Compound	Space group	System	Functional	Remark	Electron effective mass [m₀]	measured
Al3PAs2	P3m1	-	PBE+D3	-	0.33	-
K3BaSe2Cl	#123	-	DFT-LDA	-	0.33	-
KYO2	#166	using the KBiO2 cell parameters	DFT (PBEsol)	-	0.43	-
Ca2ZrSnO6	#160	using the Pb2ZrSnO6 cell parameters	DFT (PBEsol)	-	0.41	-
theta-aluminium oxide	-	-	AM05	-	0.39	-
Ga2AlPAs2	#119	-	DFT-LDA	-	0.06	-
BaSrZr2O6	P4/mmm	-	DFT (PBEsol)	-	0.49	-
SnPtS2Se2	-	2D slab	rev-vdW-DF2	-	0.51	-
pyrite-type platinum diphosphide	-	-	DFT-LDA	doubtful	0.23	-
Na2H6SnS6	-	2D slab	DFT (PBEsol)	-	1.00	-
NaInCl4	R-3m	-	DFT (PBEsol)	-	0.43	-
TiSn3S3Se5	P3m1	-	vdW-DF-cx	doubtful: the gap is so narrow that the bands may be inverted	0.76	-
ordered ZnS0.75Te0.25	#8	(001) in-plane biaxial strain of -2%	r2SCAN meta-GGA	-	0.20	-
LiAsO3 (lithium metaarsenate)	#167	(0001) in-plane biaxial strain of +0.5%	RPBE	-	0.45	-
Ga4TeSeS2	#156	-	DFT-LDA	-	0.13	-
ordered In0.25Ga0.75N	#156	-3% uniaxial deformation along [0001], cell otherwise fixed	mBJ	-	0.23	-
pyrochlore indium digermanate	-	(001) in-plane biaxial strain of -2%	r2SCAN meta-GGA	-	0.23	-
BaTiO3 (barium titanium oxide)	#38	uniaxially strained by +3% along [100]	GLLB-SC	-	1.10	unstrained BaTiO3 (phase not stated): electron mass 10 m_e (smallest effective mass, slightly oxygen-deficient)
PbMg2I6	#160	-2.4% uniaxial deformation along [0001], cell otherwise fixed	PBE+D3(BJ)	-	0.57	-
BaAl2ZrO6	#155	-	DFT (PBE)	-	0.86	-
Cd2ZnF6	Immm	at 6 GPa	rev-vdW-DF2	-	0.38	-
Sc3Y2N5	#139	-	LAK	-	0.27	-
AlBN2	#25	at 3 gigapascals	GLLB-SC	-	0.48	-
GeSe2 (germanium(IV) selenide)	#43	(001) in-plane biaxial strain of +1.5%	DFT (PBE)	-	0.30	-
ordered In0.25Al0.75N	#156	at 8 gigapascals	r²SCAN+D3(BJ)-ATM	-	0.33	-
MgZrO3 (magnesium zirconium trioxide)	#8	(001) in-plane biaxial strain of -3.6%	r2SCAN meta-GGA	doubtful	1.54	-
MgZn5Se6	#25	-	DFT (PBEsol)	-	0.11	-
K3Sb2Cl9	P321	+3% biaxial strain in the (0001) plane, other dimensions held	optB88-vdW	-	1.00	-
Li2BiAsF12	P-1	-	DFT (PBEsol)	-	1.94	-
ordered W0.75Mo0.25O3	#107	(001) in-plane biaxial strain of -1%	DFT (PBEsol)	doubtful	0.23	-
α-caesium lead iodide	#221	-	DFT (PBEsol)	-	0.15	-
K2SnBr6 (potassium hexabromostannate(IV))	#128	-	PBE+D3(BJ)	-	0.45	-